DFT results

Calculations on CdAg2SiSe2Te2 (space group Cm) with vdW-DF-cx (remark: doubtful: it includes the strain energy of another functional's geometry) yield an energy relative to the ordered Fmm2 structure of -5.861 meV/atom. With PET-MAD-S 1.6 (machine-learned potential), we obtain for HgAg2SiSe2Te2 (space group Cm) (Cm order with 50% unlike pairs) an energy relative to the ordered Fmm2 structure of -0.670 meV/atom. Calculations on HgCu2SiSe2Te2 (space group Aem2) with PBEsol+D3 (remark: doubtful: it includes the strain energy of another functional's geometry) yield an energy relative to the ordered Fmm2 structure of 28.50 meV/atom. Calculations on HgAg2GeSe2Te2 (space group C2) with r²SCAN yield an energy relative to the ordered Fmm2 structure of -6.730 meV/atom. Calculations on Ir4CuNi3 intermetallic (space group P-1) with TM (remark: doubtful: it includes the strain energy of another functional's geometry) yield an energy relative to the ordered Fmm2 structure of -1.548 meV/atom. Calculations on AlIn3P2Sb2 (space group Amm2) with PBEsol yield an energy relative to the ordered Fmm2 structure of 2.272 meV/atom. Calculations on the silver zirconium selenide Ag3ZrSe4 (space group Amm2) with r²SCAN (remark: doubtful: it includes the strain energy of another functional's geometry) yield an energy relative to the ordered Fmm2 structure of 19.09 meV/atom. With SOGGA, we obtain for Zr4N4BrClI2 (space group C2) (remark: doubtful: it includes the strain energy of another functional's geometry) an energy relative to the ordered Fmm2 structure of -9.312 meV/atom. Calculations on Zn2Cd2SeTe3 (space group Fmm2) (C2 order) with PBEsol yield an energy relative to the ordered Fmm2 structure of -0.025 meV/atom. Calculations on Al3Mn3SiGe2 (space group Amm2) with LDA (remark: doubtful: it includes the strain energy of another functional's geometry) yield an energy relative to the ordered Fmm2 structure of 0.065 meV/atom. With BEEF-vdW, we obtain for Ni3CoPd2Ir2Si4 (space group Amm2) (remark: doubtful: it includes the strain energy of another functional's geometry) an energy relative to the ordered Fmm2 structure of 3.964 meV/atom. Calculations on SnHgAg2S2Se2 (space group C2) with r²SCAN yield an energy relative to the ordered Fmm2 structure of 0.128 meV/atom.